{"compound": "tetragonal Sc4ZrFe5", "space_group": "#123", "system": "pressure: 6 GPa", "method": "AM05", "magnetic moment per atom [μB per atom]": 0.30}
{"compound": "monoclinic VAu4", "space_group": "#12", "system": "applied [010]–[100] shear of +3.6%", "method": "PBEsol+SOC", "magnetic moment per atom [μB per atom]": 0.00, "expt.": "unstrained VAu4 (I4/m): saturation moment per atom = 0.2 μB (0 K, approximate value, ordered alloy)"}
{"compound": "hexagonal CeFe2Al3", "space_group": "#191", "method": "TM", "remark": "doubtful", "magnetic moment per atom [μB per atom]": 0.00}
{"compound": "Sc2MnCo3", "space_group": "P-3m1", "system": "on the lattice of Sc2MnRh3", "method": "r²SCAN", "magnetic moment per atom [μB per atom]": 0.87}